DFT results

low-density amorphous InGaZnO₄ (5.53 g/cm³), O atom (neighbours Zn at 1.85 Å (which has 4 O), In at 2.11 Å (4 O), In at 2.15 Å (6 O); 2.87 Å from the defect) at an O vacancy (charge +1; the missing O was bonded to 2 In and 1 Ga; nearest metals In at 1.9 Å, In at 2.2 Å, Ga at 2.9 Å, Ga at 3.2 Å and Zn at 3.2 Å) by r²SCAN (remark: a learned potential made the glass; this form is never the stable one in HSE06) => s contribution to the local spin moment in the PAW sphere 0.007 electrons, p spin population ρp inside the atom's PAW sphere 0.062 electrons